First-principles data

Q: What does PW6B95-D3(BJ)//ωB97X-D3(BJ) give for the gas-phase addition pathway from MoO$_2$Br$_2$ + CH$_3$OH to MoO(CH$_3$O)(OH)Br$_2$ (remark: not checked against measurements)?
A: The enthalpy change from reactants to products at 298 K is -29.5 kJ mol⁻¹.